Q: What does ωB97M-V/SMD//B3LYP-D4 give for the aqueous cleavage of the Si-P bond of SiH2(OH)-PH2 (a cluster model of phosphorus-doped silicon) by OH⁻ (3 further explicit waters, etchant at 1 mol/L, associative path) (remark: this method missed its lab check)?
A: The Gibbs energy of the reactant complex relative to the separated reactants (25 °C) is -12.4 kJ/mol, the Gibbs energy of the first transition state relative to the separated reactants (Si-O forms, 25 °C) is 44.2 kJ/mol, the Gibbs energy of the first intermediate relative to the separated reactants (adduct, 25 °C) is 1.4 kJ/mol, the Gibbs energy of the second transition state relative to the separated reactants (Si-P breaks, 25 °C) is 3.8 kJ/mol, the Gibbs energy of the second intermediate relative to the separated reactants (with the bond broken and a new group on the center, 25 °C) is -26.6 kJ/mol and the Gibbs energy of the third transition state relative to the separated reactants (H transfer, 25 °C) is -17.1 kJ/mol.

Q: What does ωB97M-V/C-PCM//B3LYP-D4 give for Si-Si scission by OH⁻(aq) (Si model cluster: Si(OH)3-SiH3) (1 further explicit water, etchant at 1 mol/L, associative path) (remark: this method missed its lab check; with so few waters the separated reactants lie too high, so the etchant seems too reactive)?
A: The Gibbs energy of the reactant complex relative to the separated reactants (25 °C) is -43.0 kJ/mol, the Gibbs energy of the first transition state relative to the separated reactants (Si-O forms and H transfer, 25 °C) is -1.6 kJ/mol, the Gibbs energy of the first intermediate relative to the separated reactants (adduct, 25 °C) is -31.1 kJ/mol, the Gibbs energy of the second transition state relative to the separated reactants (Si-Si breaks, 25 °C) is -36.2 kJ/mol, the Gibbs energy of the second intermediate relative to the separated reactants (with the bond broken and a new group on the center, 25 °C) is -75.8 kJ/mol and the Gibbs energy of the third transition state relative to the separated reactants (H transfer, 25 °C) is -53.9 kJ/mol.